{"compound": "Ni4Au2Sn7", "space_group": "C2/m", "system": "(100) surface, 6.6 Å film", "method": "WC", "electron work function [eV]": 4.5}
{"compound": "cubic Fe3Sn(111) surface", "space_group": "Pm-3m, no. 221", "system": "film thickness 6.5 Å", "method": "r2SCAN", "electron work function [eV]": 4.5}